According to r2SCAN+rVV10, Zn (0001) in contact with Al-terminated Ti2AlC (0001) has an effective work of adhesion min(W_sep, 2γ_metal) of 1.28 J m-2.